self-trapped holes (a peroxide at charge +2) in amorphous InGaZnO4 (cooled at 270 K/ps), mean over sites at the top of the valence band; HSE06 (relaxed in HSE06) (remark: a learned potential made the glass; not checked against measurements, and a related check on crystals missed; the sites that gave a value needn't be typical); correlation energy U including structural relaxation: -0.27 eV